Calculated properties

The reaction N-H* + SiMe3(NMe2) → N-SiMe3* + HNMe2 (first ligand exchange) on beta-Si3N4 (10-10) surface, 4.5 NH2/nm² + 4.5 NH/nm² (surface supercell of 1.32 nm²) was studied in r2SCAN+rVV10, where its zero-point correction to the activation barrier (from the adsorbed state) equals -0.01 eV, its zero-point correction to the transition-state energy (relative to the separated reactants) equals -0.01 eV, its zero-point correction to the adsorption energy before reaction equals 0.00 eV and its zero-point correction to the reaction energy (from the separated reactants to the separated products) equals 0.02 eV.
Within RPBE, interstitial O at the metastable form of the coincidence interface of IrAl(110) with O-terminated α-quartz SiO2(0001) (1 solute per 1.27 nm², 10:6 surface unit cell match, twist angle 0°, SiO2 strain 1.4% and -0.6%) (remark: not checked against measurements; an idealized interface, with no sites tried inside the SiO2; the partner has distorted; the clean interface may be only metastable) is found to have a segregation energy from an interstitial site in bulk IrAl (negative if bound) (most stable site) of -3.48 eV.